Calculated properties

Crystal & Symmetry & Case & Theory & Remark & Result & experiment \\
\hline
the gas-phase dissociative ionization e⁻ + CH2F2 → CHF2⁺ + H + 2 e⁻ & - & - & B2GP-PLYP-D3(BJ)//ωB97X-D3(BJ) & this method's mean absolute error is over its lab check's limit & thermochemical onset at 0 K 12.92 eV & - \\
gaseous SiHCl3⁻ & - & doublet, anion of: trichlorosilane (TCS) & ωB97X-D3(BJ) & - & widest Cl–Si–H angle 104 deg & - \\
Ru(0001), with a quarter layer of O in hcp hollows (2×2) & - & Si atom (in ClHSi; bonded to H and Cl, and to O and 2 Ru of the surface) of reacted SiH3Cl (split into ClHSi (on O and Ru) and 2 × H (on Ru)), coverage 0.99 per nm² & PBEsol ΔSCF on r²SCAN+rVV10 geometries & its lab check passed, but had no case like this; other products may be lower & Si 2p3/2 XPS peak position on a Fermi-referenced binding-energy scale calibrated with one measured line 100.33 eV & - \\
a-In-Ga-O (cation ratio In:Ga = 2:1) & - & O atom (neighbours Ga at 1.84 Å (which has 4 O), In at 2.13 Å (5 O), In at 2.28 Å (5 O), In at 2.29 Å (6 O); 2.7 Å from the defect) at an O vacancy holding one H (charge +1; as H on metal; the missing O was bonded to 2 In and 1 Ga; nearest metals In at 2.0 Å, In at 2.1 Å, Ga at 2.8 Å, In at 3.1 Å and Ga at 3.2 Å) & HSE06 on r²SCAN geometries & such values missed their lab check; a learned potential made the glass; includes a lasting rearrangement of the glass; the sign means little, as η is near 1 & C_Q (e²qQ/h) of ¹⁷O 2.95 MHz; asymmetry parameter of the nuclear quadrupole interaction 0.86 & - \\
the gas-phase dissociation ZrCp2 → ZrCp + Cp & - & - & PBE0-D3(BJ)//ωB97X-D3(BJ) & not checked against measurements; a ground state's spin is unsure & bond dissociation energy (BDE) at 0 K 4.73 eV & - \\
TS3 for Ga–P cleavage by HF in the GaP cluster model Ga(OH)$_{2}$(H$_{2}$O)-PH$_{2}$ in aqueous solution & - & 3 further explicit waters, etchant at 1 mol/L, a path on which the metal first binds the new group; at this point: Ga-P breaks & B3LYP-D4/C-PCM & - & d(Ga–P) for the bond to the leaving group 3.146 angstrom; imaginary-mode frequency ν$_{i}$ (magnitude) 46 cm-1 & - \\
α-quartz SiO$_{2}$ & No. 154 & Pt$_\text{i}$, net magnetization 1 μB (q = -1), 0 μB (q = -2), metastable geometry for q = -1 & DD-r²SCAN & one charge is never the lowest (negative U) & ΔQ (-1/-2) 4.62 amu^½ Å; largest atomic displacement between the -1 and -2 charge states 0.39 angstrom & - \\
HfZrO4 & Cmmm & Au on Hf's site & DD-RSH-CAM & a further charge may be stable & upper limit of the stable charge-state range 1 e; lowest stable charge state q -3 e & - \\
gas-phase dissociative electron attachment e⁻ + SiMeI → SiI⁻ + CH3 & - & - & CCSD(T)//ωB97X-D3(BJ) & not checked against measurements & thermochemical onset at 0 K 1.48 eV & - \\
Mo(NH)(OH)Cl on Mo/N-terminated β-Mo$_{2}$N(001) & - & - & optB88-vdW//rev-vdW-DF2 & the same calculation in rev-vdW-DF2 missed its lab check & formation energy relative to Mo(s), HCl(g), NH$_{3}$(g), H$_{2}$O(g) and H$_{2}$(g) -3.19 eV & - \\
octahedral-to-trigonal-bipyramidal coordination change from singlet [GaCl$_{2}$(H$_{2}$O)$_{4}$]⁺ to singlet [GaCl$_{2}$(H$_{2}$O)$_{3}$]⁺ in water & - & reaction balanced with liquid water & PBE0-D3(BJ)/SMD//B3LYP-D4 with no outer waters & not checked against measurements & standard Gibbs energy change (ΔG°, 25 °C) 9.0 kJ mol⁻¹ & - \\
amorphous Al$_{2}$O$_{3}$ film with W(110) top and bottom electrodes and 6.2 × 10¹⁴ cm⁻² of extra oxygen & - & O atom (bonded to 1 Al at 1.81 Å and 3 W at 2.03 to 2.15 Å; 3.0 Å from the defect's centre; 1.1 Å outside the electrode's outer plane) at Cl on O's site (1.8 Å into the amorphous Al2O3 from the electrode's outer plane) in a stack & r²SCAN ΔSCF & atoms' shifts narrowly missed their lab check; one small model of the interface; the stack has a lower, rebuilt form; includes a wider rearrangement of the stack; atoms move off their sites & O 1s binding energy shift with respect to the same atom without the defect 0.82 eV & - \\
gas-phase reaction AlCl2(NC4H8) → AlCl2 + NC4H8 & - & NC4H8: pyrrolidino & a collision-limit estimate on ωB97M-V//PBE0-D3(BJ) & not checked against measurements & upper limit of log10 k∞ (k∞ in s⁻¹) at 200 °C -23.3; upper limit of log10 k∞ (k∞ in s⁻¹) at 300 °C -15.8; upper limit of log10 k∞ (k∞ in s⁻¹) at 400 °C -10.5 & - \\
the reaction HI* + O* → OH* + I* on Ni/Si-terminated NiSi(010) (axes b < a < c) & - & - & harmonic transition-state theory on r²SCAN+rVV10//rev-vdW-DF2 & the same calculation in rev-vdW-DF2 missed its lab check on barriers; a lower minimum lies just before the saddle & log10 of the forward reaction rate per site in s⁻¹ at unit coverages and 200 °C 11.5; log10 of the forward reaction rate per site in s⁻¹ at unit coverages and 300 °C 11.6; log10 of the forward reaction rate per site in s⁻¹ at unit coverages and 400 °C 11.7 & - \\
In–O bond cleavage in In(OH)$_{2}$(H$_{2}$O)-OIn(OH)$_{2}$(H$_{2}$O) (a cluster model of In$_{2}$O$_{3}$) by H$_{2}$SO$_{4}$ in aqueous solution & - & 1 M pre-complexed etchant, +3 explicit H2O, new metal-ligand bond forms first & r²SCAN-D4/SMD//B3LYP-D4 & this method missed its lab check; includes the metal's uptake of water; the metal may hold too few waters; forms with a further bridge, which can be much lower, were left out & G(reactant complex) − G(separated reactants) at 25 °C -127.5 kJ mol⁻¹; free energy of the In–O bond-forming transition state TS1 relative to the isolated reactants at 25 °C -115.8 kJ mol⁻¹; ΔG for forming the first intermediate, with the bond unbroken and a new non-water ligand on the metal, from the separate reactants at 25 °C -159.1 kJ mol⁻¹; Gibbs free energy change from the isolated reactants to the second transition state (involving 2 H transfers) at 25 °C -127.2 kJ mol⁻¹; Gibbs free energy of the second intermediate (bond intact, new non-water ligand on the metal) relative to the separated reactants at 25 °C -124.4 kJ mol⁻¹; G$_{rel}$ of the 3rd TS (In-O bond-breaking step, T = 25 °C, zero at isolated reactants) -104.6 kJ mol⁻¹ & - \\
one added water molecule (whole or as two hydroxyls) in amorphous InGaZnO4 & - & at a site beside a void where it rests at charge 0 as two hydroxyls, with O bonded to Ga at 1.83 Å, Zn at 1.92 Å, and O bonded to Ga at 1.91 Å, In at 2.11 Å, Fermi level at the conduction band minimum, against water vapour & HSE06 (relaxed in HSE06) & a learned potential made the glass; not checked against measurements, and a related check on crystals missed; without dispersion; one site in one model; includes a lasting rearrangement of the glass & charged-state formation energy (q = 0) -1.31 eV & - \\
bare Cu(111) slab & - & tetrakis(ethylmethylamido)hafnium adsorbed, lateral cell area: 1.48 nm² & r²SCAN+rVV10 & - & Δμ per cell on adsorption (positive for positive end outward) 1.13 e Å; adsorbate-induced work function shift -1.37 eV; ZPE correction to E$_{ads}$ 0.04 eV; adsorption entropy ΔS$_{ads}$ at 250 °C and 1 bar, harmonic approximation -265 J/(mol K) & - \\
SiH$_{3}$(NiPr$_{2}$)(ads) on β-Si$_{3}$N$_{4}$(0001), surface termination 6.0 OH/nm² + 6.0 NH/nm² & - & associative (non-dissociative) adsorption at 0.67 nm⁻² & r²SCAN+rVV10 & the surface is metastable, as it has a lower form & shortest donor-H-to-acceptor distance in O-H···N hydrogen bonds from the surface 1.73 angstrom; largest-magnitude change in Si-N bond length on adsorption (signed) 0.036 angstrom; largest-magnitude change in C-N bond length on adsorption (signed) 0.023 angstrom & - \\
the aqueous equilibrium [Co(H2O)6]³⁺ + C2H3N3 ⇌ [Co(C2H3N3)(H2O)5]³⁺ + H2O & - & ligand, in any protonation state: 1,2,4-triazole & ωB97M-V/SMD//B3LYP-D4 with 12 explicit outer waters & this method missed its lab check; the method's mean absolute error on like measurements is 1.8 log units & log10 K$_{assoc}$ at T = 25 °C 6.4; ΔG°_rxn(25 °C) -36.8 kJ mol⁻¹ & - \\
SiO$_{2}$ on (11-20) 4H-SiC & - & C atom (bonded to 4 Si at 1.82 to 1.88 Å; 1.8 Å from the defect's centre; 2.3 Å into the 4H-SiC from the interface) at a Si dangling bond (backed by three C) (charge 0; spin moment 1 μB; 0.8 Å into the 4H-SiC from the interface) in a stack & r²SCAN ΔSCF on HSE06 geometries & atoms' shifts narrowly missed their lab check; one small model of the interface; the mean of any spin-split line & C 1s binding energy shift with respect to the same atom without the defect 0.04 eV & - \\
H/Si(100), coverage 5.1 H nm⁻², adsorbed on the clean p(2×2) buckled-dimer reconstruction & - & removal of one surface atom as SiH2(g), lateral cell area of 1.18 nm² & RPBE//r²SCAN+rVV10 & not checked against measurements; an upper bound & ΔE$_{removal}$ at the most favorable site found, with any ligands drawn from the surface 5.50 eV & - \\
rock salt TiN & No. 225 & migration of the Zr$_\text{Ti}$–Va$_\text{Ti}$ pair, path: the lowest for long-range travel & RPBE & not checked against measurements & lowest principal value of the elastic dipole difference, saddle point minus orientation-averaged ground state (positive = expansive) -5.2 eV; ΔP$_{2}$ (ΔP$_{1}$ ≤ ΔP$_{2}$ ≤ ΔP$_{3}$), principal values of the saddle-point elastic dipole minus the orientation-averaged ground-state dipole, positive = expansive -1.9 eV; ΔP$_{max}$, largest principal elastic dipole of the transition state after subtracting the orientation-averaged ground-state dipole (positive for dilatation of the crystal) 28.7 eV & - \\
tantalum boride TaB$_{2}$ & No. 191 & one H atom captured by the Ta monovacancy & r²SCAN+rVV10 on rescaled r²SCAN geometries & not checked against measurements; the real crystal is probably full of vacancies, unlike this ideal one & common logarithm of the vacancy content per matrix atom that puts half of the H in H–vacancy complexes at 100 °C -16.4; common logarithm of the vacancy content per matrix atom that puts half of the H in H–vacancy complexes at 400 °C -9.6; common logarithm of the vacancy content per matrix atom that puts half of the H in H–vacancy complexes at 800 °C -6.5 & - \\
amorphous In-Ga oxide (In:Ga = 1:5) & - & In atom (neighbours O at 2.08, 2.09, 2.14, 2.19 and 2.43 Å; nearest metal Ga at 3.33 Å; 3.09 Å from the defect) at interstitial H (charge 0; as H on metal; nearest metals Ga at 2.1 Å, Ga at 2.2 Å, Ga at 2.9 Å, Ga at 2.9 Å and In at 3.1 Å) & DFT (r2SCAN) & a learned potential made the glass; the structure isn't a minimum in HSE06; this form is never the stable one in HSE06 & s-like net spin within the atom's PAW radius -0.002 electrons; p spin population ρ$_{p}$ inside the atom's PAW sphere -0.002 electrons; d-projected spin population within the atomic PAW sphere 0.000 electrons & - \\
a-In-Ga-O (cation ratio In:Ga = 1:1) & - & In atom (bonded to 6 O; 4.00 Å from the defect) at interstitial H (charge +1; as a hydroxyl; nearest metals In at 2.7 Å, Ga at 2.7 Å, In at 2.7 Å, Ga at 2.8 Å and In at 2.9 Å) & DFT (r2SCAN) & not checked against measurements; a learned potential made the glass; includes a lasting rearrangement of the glass; without the cell's charged background, about 0.2 eV higher per unit of positive charge; with the core hole its sign may differ & In 1s BE shift (initial state only) vs. mean In BE of the defect-free film 0.47 eV; initial-state In 1s core-level shift (CLS) from the same atom's binding energy in the pristine structure 0.16 eV & - \\
amorphous In-Ga-Zn oxide (In:Ga:Zn = 2:1:1) & - & O atom (bonded to 3 In and 1 Zn; 3.87 Å from the defect) at an O vacancy holding two H (charge +2; as one H on metal and a hydroxyl; the missing O was bonded to 1 In, 1 Ga and 2 Zn; nearest metals In at 1.8 Å, Zn at 2.0 Å, Zn at 2.2 Å, Ga at 2.4 Å and Zn at 3.6 Å) & HSE06 on r²SCAN geometries & such values missed their lab check; a learned potential made the glass & C_Q (e²qQ/h) of ¹⁷O -3.41 MHz & - \\
IrO$_{3}$* dissociation to IrO$_{2}$* + O* at the (211) surface of iridium & - & - & harmonic transition-state theory on r²SCAN+rVV10//rev-vdW-DF2 & the same calculation in rev-vdW-DF2 missed its lab check on barriers & log10(k$_{1}$/s⁻¹), forward step, T = 200 °C 8.3; log10(k$_{1}$/s⁻¹), forward step, T = 300 °C 9.1; log10(k$_{1}$/s⁻¹), forward step, T = 400 °C 9.7; common logarithm of the rate constant of the back reaction in s⁻¹ per site, at 300 °C and unit coverages -3.5 & - \\
amorphous 1:3:2 indium-gallium-zinc oxide & - & O atom (bonded to 2 Ga and 1 Zn at 1.83 to 2.03 Å) (the higher in coupling of 2 such), defect-free quenched configuration #1 & LAK on r²SCAN geometries & such values missed their lab check; a learned potential made the glass & C_Q (e²qQ/h) of ¹⁷O 4.95 MHz & - \\
reaction Ti(CH3CH(CH3)O)4* → Ti(CH3CH(CH3)O)3* + CH3CH(CH3)O* on Si-terminated C54-TiSi2(111) precovered with 17.6 Ti per nm² & - & simulation cell of 1.82 nm² in the surface plane & harmonic transition-state theory on rev-vdW-DF2 & this method missed its lab check on clean surfaces' barriers; an adsorbed state may be short-lived; only an estimate, as no saddle converged; may be too fast, as any rise to the separated fragments isn't counted & log10(k$_{1}$/s⁻¹), forward step, T = 200 °C 9.7; log10(k$_{1}$/s⁻¹), forward step, T = 300 °C 10.2; log10(k$_{1}$/s⁻¹), forward step, T = 400 °C 10.5 & - \\
intermetallic Al$_{3}$Ta & No. 139 & (110) face, outer planes as cut: Al2/AlTa/Al2/AlTa at depths of 0.0/1.4/2.7/4.1 Å, axes: 3.8 × 3.8 × 8.6 Å & r²SCAN+rVV10//rev-vdW-DF2 & not checked against measurements & electron work function 3.97 eV & Al3Ta (phase not stated): work function = 3 eV (1500 K, approximate) \\
isolated neutral Tc–Os diatomic system & - & pair potential normalized to the Coulomb repulsion of the bare nuclei, lowest electronic state obtained & scalar-relativistic r²SCAN & not checked against measurements & screening function of the repulsive pair potential at 0.8 Å 0.0112; screening function of the repulsive pair potential at 0.9 Å 0.00737; screening function of the repulsive pair potential at 1 Å 0.00486 & - \\
zinc blende InP & - & As$_\text{In}$, 1×10²⁰ cm⁻³ of defects in the +2 charge state, neglecting phonon-carrier scattering & r²SCAN + T-matrix and Boltzmann transport & this method missed its lab check on dopants that give free carriers; the defect's scattering is probably a little low & phonon thermal conductivity k$_{ph}$ at 300 K for a Casimir length of 20 nm 3.75 W m-1 K-1; phonon thermal conductivity k$_{ph}$ at 300 K for a Casimir length of 100 nm 8.43 W m-1 K-1; phonon thermal conductivity k$_{ph}$ at 300 K for a Casimir length of 1000 nm 18.7 W m-1 K-1 & - \\